Simulation summary

Al₃SbC₃ (space group No. 166), randomly mixed alloy
functional: DFT-r2SCAN
remark: The cell didn't keep the structure that is given, since its atoms moved up to 1.8 Å from their sites and it was strained by 5%, so its values are those of a distorted form
mean Al–C bond distance in the given structure: 2.11 Å
mean Sb–C bond distance in the given structure: 2.48 Å

B0.625Al0.375N (space group P63/mmc), random alloy
functional: r²SCAN+rVV10
remark: The cell didn't keep the structure that is given, since its atoms lie 0.38 Å (rms) from their sites, so its values are those of a distorted form
mean B–N bond distance in the given structure: 1.48 Å
mean Al–N bond distance in the given structure: 1.81 Å

Al₄C₂.₂₅Si₀.₇₅ (space group No. 166), randomly mixed alloy
functional: DFT-r2SCAN
remark: The cell didn't keep the structure that is given, since its atoms moved up to 1.3 Å from their sites, so its values are those of a distorted form
mean Al–C bond distance in the given structure: 2.14 Å
mean Al–Si bond distance in the given structure: 2.52 Å

Mn₀.₃₇₅Sn₀.₆₂₅S (space group No. 62), randomly mixed alloy
functional: r²SCAN+rVV10
remark: The cell didn't keep the structure that is given, since its atoms moved up to 1.2 Å from their sites and it was strained by 8%, so its values are those of a distorted form
mean Sn–S bond distance in the given structure: 3.03 Å
mean Mn–S bond distance in the given structure: 2.77 Å

Sc₀.₇Y₁.₃Si₂O₇ (space group No. 12), randomly mixed alloy
functional: DFT-r2SCAN
remark: The cell didn't keep the structure that is given, since the atoms of one kind of site moved 0.11 Å together, so its values are those of a distorted form
mean Y–O bond distance in the given structure: 2.27 Å
mean Sc–O bond distance in the given structure: 2.14 Å

In₀.₇Sc₁.₃Ge₂O₇ (space group No. 12), randomly mixed alloy
functional: DFT-r2SCAN
remark: The cell didn't keep the structure that is given, since the atoms of one kind of site moved 0.09 Å together, so its values are those of a distorted form
mean Sc–O bond distance in the given structure: 2.13 Å
mean In–O bond distance in the given structure: 2.18 Å

Ge0.75Rh0.25Se (space group Pnma), random alloy
functional: r²SCAN+rVV10
remark: The cell didn't keep the structure that is given, since its atoms moved up to 2.2 Å from their sites, so its values are those of a distorted form
bond length ⟨Ge–Ge⟩: 3.07 Å
mean Ge–Rh bond distance in the given structure: 2.47 Å
mean Ge–Se bond distance in the given structure: 2.75 Å
bond length ⟨Rh–Rh⟩: 2.87 Å
mean Rh–Se bond distance in the given structure: 2.57 Å

Au₀.₅Nb₀.₅ (space group No. 229), randomly mixed alloy
functional: DFT-r2SCAN
remark: The cell didn't keep the structure that is given, since its atoms lie 0.33 Å (rms) from their sites and it was strained by 9%, so its values are those of a distorted form
bond length ⟨Nb–Nb⟩: 2.87 Å
mean Nb–Au bond distance in the given structure: 2.90 Å
bond length ⟨Au–Au⟩: 2.90 Å

Ge₀.₃₆₄Cd₀.₆₃₆Se (space group No. 186), randomly mixed alloy
functional: r²SCAN+rVV10
remark: The cell didn't keep the structure that is given, since its atoms moved up to 2.4 Å from their sites, so its values are those of a distorted form
mean Cd–Se bond distance in the given structure: 2.67 Å
mean Ge–Se bond distance in the given structure: 2.76 Å

Re0.25Hf0.75 (space group P63/mmc), random alloy
functional: DFT-r2SCAN
remark: The cell didn't keep the structure that is given, since the atoms of one kind of site moved 0.46 Å together, its atoms lie 0.47 Å (rms) from their sites and it was strained by 11%, so its values are those of a distorted form
bond length ⟨Re–Re⟩: 3.07 Å
mean Re–Hf bond distance in the given structure: 3.05 Å
bond length ⟨Hf–Hf⟩: 3.17 Å

Pb₀.₀₆₇Zn₀.₉₃₃S (space group No. 216), randomly mixed alloy
functional: DFT-r2SCAN
remark: The cell didn't keep the structure that is given, since its atoms moved up to 1.1 Å from their sites, so its values are those of a distorted form
mean Zn–S bond distance in the given structure: 2.34 Å
mean Pb–S bond distance in the given structure: 2.78 Å

Po₀.₇₄₃Zr₀.₂₅₇O₂ (space group No. 225), randomly mixed alloy
functional: DFT-r2SCAN
remark: The cell didn't keep the structure that is given, since its atoms moved up to 0.9 Å from their sites, so its values are those of a distorted form
mean Zr–O bond distance in the given structure: 2.31 Å
mean Po–O bond distance in the given structure: 2.45 Å